Simulation summary

O_i near the a-HfO2/a-InGaZn4O7 interface, 0.5 Å into the amorphous InGaZn4O7 from interface 1, bonded to 1 Ga + 1 In + 2 Zn at charge 0, bonded to 1 Ga + 1 In + 2 Zn at charge -2; DFT-r2SCAN (remark: one site in one model; shallow levels aren't counted; includes a wider rearrangement of the stack; the defect moves or rebonds away from this site); thermodynamically stable charge state with E_F at the valence band maximum of amorphous InGaZn4O7: 0.00 e; most stable charge state when E_F lies at the CBM of a-InGaZn4O7: -2 e